Calculated properties

We ran DD-RSH-CAM on calcite-type aluminum orthoborate in No. 167 and found that its calculated E_gap is 10.30 eV.
When MgCo2O4 in Fd-3m (temperature: 300) is calculated with Boltzmann equation in r²SCAN, the avg. lattice thermal conductivity (LTC) at 300 K with the r2SCAN meta-GGA is 64.2 W/m-K, the lowest directional κL at 300 K (r2SCAN, phonon BTE) is 64.18 W/m-K, the ratio of κL in the most conductive direction to that in the least conductive at 300 K (Boltzmann transport, r²SCAN) is 1.00, the ⟨Γ/ω⟩ (phonon BTE, r2SCAN, 300 K) is 0.39 % and the Wigner coherence term as a fraction of the total lattice thermal conductivity at 300 K (r2SCAN, Boltzmann transport) is 1.68 %.
We ran r²SCAN+U on orthorhombic Co1 Fe1 O3 in No. 62 and found that its volume per atom is 8.9 A^3/atom.
We ran r²SCAN+U on trigonal Mn1 O6 Si1 Sn1 in No. 149 and found that its B0 is 245 GPa.
We ran r²SCAN+rVV10 on rhombohedral B2 Ga1 Li2 in No. 166 and found that its ΔHf is -0.15 eV atom⁻¹.
When orthorhombic B1 Mg1 Na1 Se3 in No. 62 is calculated with HSEsol, the magnetic moment is 0.00 Bohr magnetons per atom.
When Ca2Nb2O7 in P21 is calculated with DFT-HSE06, the calculated E_gap is 4.61 eV. Measurements on Ca2Nb2O7 (phase not stated) find a band gap of 4.3 eV (powder).
When MgSi4C4 in R-3m is calculated with DFT-HSE06, the calculated minimum vertical gap between the valence and conduction bands is 4.22 eV and the mass per unit volume is 3.16 g/cm^3.
When tetragonal C6 Ca2 Y1 in No. 139 is calculated with DFT-PBEsol, the magnetic moment is 0.00 Bohr magnetons per atom.
We ran a fit to the RPA's screening (on r²SCAN's bands) on orthorhombic O3 Si1 Tl2 in No. 36 and found that its inverse screening length μ is 1.23 Å⁻¹.
We ran r²SCAN+rVV10 on the (011) surface of Fe2Se3S in Pc (no spin) (remark: may be polar) and found that its surface energy per unit area is 1.40 J/m².
We ran LDA, of the electrons alone, at long wavelengths on orthorhombic Be1 Mg4 O25 Si10 in No. 67 and found that its refractive index is 1.528 and its linear birefringence is 0.032.